## Sb2SeTe2, 2D sheet, bilayer, one layer rotated by 180°, Se directly above Te
PBE+D3 results
remark: doubtful
conduction band minimum below the vacuum level: 3.78 eV

## NiSi2 (space group Fm-3m)
PBEsol results
E_form: -0.45 eV/atom
measured: formation enthalpy -86.5 kJ/mol, or -0.299 eV/atom (298 K)

## Ba6PNBi2 (space group P-6m2), SL with (m, n) = (2, 2)
HSE06 results
theoretical band gap: 0.84 eV

## SnSSe, sheet, two layers, turned 180°, Se over Sn
r²SCAN+D3(BJ) results
remark: doubtful
conduction band minimum below the vacuum level: 5.67 eV

## LaCeBr6 (space group P-6)
PBE results
magnetic moment per atom: 0.12 μ_B/atom

## SnPtS2SeTe (space group Pm), SL with (m, n) = (1, 1)
PBE results
remark: doubtful: it includes the strain energy of another functional's geometry
E_form: -0.30 eV/atom

## Mg3Sb2As4 (space group P-43m)
PET-OMAD-S (machine-learned potential) results
elastic constant C11: 56.42 GPa
elastic constant C12: 45.78 GPa
elastic constant C44: 0.20 GPa
frequency of the highest optical mode at Γ in the computed cell: 259.5 cm-1

## ScInO3 (space group P3m1), SL with (m, n) = (3, 3)
PBEsol results
calculated density: 5.926 g/cm^3
average nearest-neighbour interatomic distance: 2.123 Å
lattice parameter a: 3.386 Å
unit cell dimension c: 17.59 Å
mean separation ⟨d⟩ between scandium and its 7 closest neighbors: 2.217 Å
mean separation ⟨d⟩ between indium and its 7 closest neighbors: 2.301 Å

## MnCoAs2P2 (space group P2), SL with (m, n) = (2, 2)
PBEsol results
cell volume per atom: 13.8 Å3/atom

## CoO2, 2D sheet, bilayer, one layer rotated by 180°, O directly above O
rev-vdW-DF2 results
work function: 7.94 eV

## SrZn2N2 (space group P-3m1)
PET-OMat-S (machine-learned potential) results
E_form: -0.32 eV/atom

## NiV2 (space group Fm-3m)
PBE results
mean density of states in a window of roughly ±0.4 eV centred on E_F: 1.716 states/eV per atom